First-principles data

NaCu2VO4 [Pmn21] | r2SCAN+U | calculated density: 4.41 g cm⁻³ | energy above the lowest-energy combination of other phases: 43 meV atom⁻¹
MnFe [Pm-3m], double counting: fixed, bands: r2scan, kelvin: 600 | r2SCAN+DMFT at 600 K with a fixed double counting, paramagnetic, with an assumed rate for phonons | DMFT resistivity at 600 K: 92 μΩ·cm | paramagnetic DMFT Seebeck coefficient at 600 K: 1 μV/K